Simulation summary

rock-salt titanium(IV) carbide in Fm-3m, gap: HSE06, wavelength: 193, period: 100, width: 30, height: 150
functional: an index that was given by hand
remark: with an index that was given by hand
wire-grid polarizer extinction ratio at 193 nm: 26.8 dB
193 nm transmittance as a wire-grid polarizer: 28 %
film n at 193 nm: 2.04
thin-film extinction coefficient (k) at λ = 193 nm: 1.78

Bi2Te2Se in R-3m
functional: HSE06+D3
net magnetization: 0.00 Bohr magnetons per atom

Sn2P2S6 in R-3
functional: HSE06
theoretical band gap Eg: 2.09 eV

SrMgIn2 (010) in Pnma
functional: r2SCAN+rVV10
vacuum work function: 3.67 eV